Computed values

hydroxylated α-Al₂O₃(0001) slab bearing 15.3 bridging OH per square nanometer of surface, band of the bend of OH bonded to two Al (the 2nd highest in wavenumber of 4 such; 2 modes per cell) at the reacting site before the step Ru(chd)(CO)3 → Ru(chd)(CO)2* + CO (chd = 1,3-cyclohexadiene), cell covering 1.4 square nanometres by r2SCAN+rVV10 (remark: not checked against measurements) => integrated IR absorption intensity per cell, polarised along the surface normal 16 km/mol
β-Si3N4(0001) with 6.0 NH2 and 6.0 NH per nm², band of the Si-N stretch of NH2 bonded to Si (mixed with the motion of the slab's own bonds; 7 modes per cell) at the reacting site before the step N-H* + HfI4 → N-HfI3* + HI, 1.5 nm² cell by PBEsol (remark: not checked against measurements; rough, from few k-points) => total in-plane IR intensity per cell (both components added) 360 km/mol
InP(110) (bare), band of the antisymmetric Si-C stretch of CH3 bonded to Si (mixed with the rock of CH3 bonded to Si; one mode per cell) at the reacting site after the step SiMe3(NMe2) → SiMe3* + NMe2*, cell covering 1.5 square nanometres by r2SCAN+rVV10 (remark: not checked against measurements; the product may have lower forms) => integrated IR absorption intensity per cell, polarised along the surface normal 0.9 km/mol
otherwise H-covered Si(110), band of the bend of SiH bonded to three Si (4 modes per cell) at the reacting site after the step SnH4(g) → SnH3* + H* (at two bonded surface atoms (bare Si and bare Si)), 1.3 nm² cell by PBEsol (remark: not checked against measurements; the product may have lower forms) => integrated IR absorption intensity per cell, polarised along the surface normal 9.0 km/mol
bare W(110), band of the C-C stretch of CH bonded to two C and W (mixed with the bend of CH bonded to two C and three W; the lower in wavenumber of 2 such; 2 modes per cell) at the reacting site after the step RuCp2 → Ru(C5H5)* + C5H5*, 1.1 nm² cell by r2SCAN+rVV10 (remark: not checked against measurements; the product may have lower forms) => integrated IR absorption intensity per cell, polarised along the surface normal 2.5 km/mol
hydroxylated (1̄11) surface of monoclinic HfO₂ with 2.3 terminal OH/nm² and 2.3 bridging OH/nm², band of the O-H stretch of OH bonded to Hf (one mode per cell) at the reacting site before the step O-H* + TaCl5 → O-TaCl4* + HCl, cell covering 1.3 square nanometres by r2SCAN+rVV10 (remark: not checked against measurements) => integrated IR absorption intensity per cell, polarised along the surface normal 13 km/mol
α-cristobalite SiO2(101) with 4.9 single silanols per nm², band of the antisymmetric Si-O stretch of O bonded to two Si (one mode per cell) at the reacting site before the step O-SiMe3* + GaMe3 → O-GaMe2* + SiMe4 (earlier: SiMe3(NMe2) binds at O-H and loses NMe2 as HNMe2), 1.6 nm² cell by r2SCAN+rVV10 (remark: not checked against measurements) => integrated IR absorption intensity per cell, polarised along the surface normal 320 km/mol
InGaZnO₄ (amorphous, surface OH: 6.9 nm⁻²), band of the bend of OH bonded to Ga and In (the highest in wavenumber of 3 such; one mode per cell) at the reacting site after the step O-H* + AlMe3 → O-AlMe2* + CH4, cell covering 1.2 square nanometres by r2SCAN+rVV10 (remark: not checked against measurements; one small patch, and a learned potential made the glass; the product may have lower forms) => integrated IR absorption intensity per cell, polarised along the surface normal 6.1 km/mol
bare Ir(111) surface, band of the bend of IrH bonded to 9 Ir (the higher in wavenumber of 2 such; one mode per cell) at the reacting site after the step H2O → OH* + H* (H2O dissociates at a bond to H), cell covering 1.0 square nanometres by PBEsol (remark: not checked against measurements; the product may have lower forms) => integrated IR absorption intensity per cell, polarised along the surface normal 3.6 km/mol
bare AlN(10-10), band of the antisymmetric N-C stretch of CH3 bonded to N (mixed with the rock of CH3 bonded to N; the 3rd highest in wavenumber of 3 such; 2 modes per cell) at the reacting site after the step Hf(NMe2)4 → Hf(NMe2)3* + NMe2*, 0.9 nm² cell by HSE06-D3(BJ) (remark: not checked against measurements; this method's intensities are noisy here, and weak ones by twofold or more; the product may have lower forms) => integrated IR absorption intensity per cell, polarised along the surface normal 0.2 km/mol
pristine (010) face of beta-Ga₂O₃, band of the Mo-O stretch of O bonded to Mo (one mode per cell) at the reacting site after the step MoO2Cl2 → MoO2Cl* + Cl*, cell covering 1.4 square nanometres by rev-vdW-DF2 (remark: not checked against measurements; other bonds also changed, which the equation doesn't show; the product may have lower forms) => integrated IR absorption intensity per cell, polarised along the surface normal 54 km/mol
Si₀.₅Ge₀.₅(100) with OH on the Si atom and H on the Ge atom of every dimer, alternating sides along the row, band of the skeletal bend at Mo bonded to Cl and three O (one mode per cell) at the reacting site after the step O-H* + MoO2Cl2 → O-MoO2Cl* + HCl, cell covering 1.2 square nanometres by PBEsol (remark: not checked against measurements; one random arrangement of the alloy; the product may have lower forms) => integrated IR absorption intensity per cell, polarised along the surface normal 0.1 km/mol
bare Rh(111), band of the antisymmetric C-H stretch of CH3 bonded to Al and Rh (2 modes per cell) at the reacting site before the step Cl* + AlMe2* → AlMe2Cl (earlier: AlMe2Cl monomer dissociates at its bond to Cl), 1.0 nm² cell by rev-vdW-DF2 (remark: not checked against measurements) => integrated IR absorption intensity per cell, polarised along the surface normal 0.0 km/mol
hydroxyl-covered wurtzite-type ZnO(0001) with 5.6 bridged OH groups per nm², band of the bend of OH bonded to three Zn (the lower in wavenumber of 2 such; one mode per cell) at the reacting site before the step O-H* + HfCl4 → O-HfCl3* + HCl, cell covering 1.1 square nanometres by r2SCAN+rVV10 (remark: not checked against measurements; the slab has an unscreened polarization field; less sure, as it couples to atoms that were held) => integrated IR absorption intensity per cell, polarised along the surface normal 0.0 km/mol
Ru(0001), with a quarter layer of O in hcp hollows (2×2), band of the antisymmetric Ti-O stretch of O bonded to three Ru and Ti (mixed with the Ru-O stretch of O bonded to three Ru and Ti; symmetric Ti-N stretch of N bonded to two C and Ti; one mode per cell) at the reacting site after the step Ti(NMe2)4 → Ti(NMe2)3* + NMe2*, 1.0 nm² cell by r2SCAN+rVV10 (remark: not checked against measurements; the product may have lower forms) => integrated IR absorption intensity per cell, polarised along the surface normal 12 km/mol
Ge(100)-(2×1):H,OH (one of each per dimer, OH at the same end of every dimer in a row), band of the Hf-Cl stretch of Cl bonded to Hf (the lower in wavenumber of 2 such; one mode per cell) at the reacting site after the step O-H* + HfCl4 → O-HfCl3* + HCl, cell covering 1.3 square nanometres by PBEsol (remark: not checked against measurements; the product may have lower forms) => integrated IR absorption intensity per cell, polarised along the surface normal 1.0 km/mol
bare Mo(110) surface, band of the C-C stretch of CH3 bonded to C (mixed with the rock of CH2 bonded to C and Ru; the higher in wavenumber of 2 such; one mode per cell) at the reacting site after the step Ru(dmbd)(CO)3 → Ru(dmbd)(CO)2* + CO* (dmbd = 2,3-dimethylbutadiene), cell covering 1.1 square nanometres by rev-vdW-DF2 (remark: not checked against measurements; the product may have lower forms) => integrated IR absorption intensity per cell, polarised along the surface normal 0.0 km/mol
clean Si0.25Ge0.75(001)-2×1, band of the antisymmetric P-H stretch of PH2 bonded to Si (one mode per cell) at the reacting site after the step PH3(g) → PH2* + H* (at the two atoms of one dimer (bare Si and bare Si)), 2.5 nm² cell by r2SCAN+rVV10 (remark: not checked against measurements; the product may have lower forms) => integrated IR absorption intensity per cell, polarised along the surface normal 2.5 km/mol
GaAs(110) (bare), band of the rock of CH3 bonded to N (the lower in wavenumber of 2 such; 3 modes per cell) at the reacting site after the step SiMe3(NMe2) → SiMe3* + NMe2*, cell covering 1.4 square nanometres by rev-vdW-DF2 (remark: not checked against measurements; the product may have lower forms) => integrated IR absorption intensity per cell, polarised along the surface normal 1.3 km/mol
hydroxylated m-ZrO₂(001) surface at a bridging OH coverage of 7.5 nm⁻², band of the O-H stretch of hydrogen-bonded OH bonded to two Zr (one mode per cell) at the reacting site after the step O-H* + HfCl4 → O-HfCl3* + HCl, cell covering 1.1 square nanometres by PBEsol (remark: not checked against measurements; the product may have lower forms; rough, from few k-points) => total in-plane IR intensity per cell (both components added) 2600 km/mol